At the HSE06 level, hexagonal ordered Ba0.5Sr0.5Rh3Zn2 [P6/mmm] shows a formation energy of -0.40 eV/atom.